When orthorhombic KCsSe₂ (No. 26) (wavelength: 450) is calculated with HSE06 with independent particles, at long wavelengths, the static refractive index (HSE06, independent-particle approximation) is 2.07 and the Δn(ω→0) (IPA on HSE06 bands) is 0.270.